When MnFe3 [#187] is calculated with PBEsol (remark: doubtful), the ΔE relative to P2/m is -91.16 meV/atom.
When SnSTe [#156] is calculated with LAK (remark: doubtful: it includes the strain energy of another functional's geometry), the ΔE relative to P2/m is 59.54 meV/atom.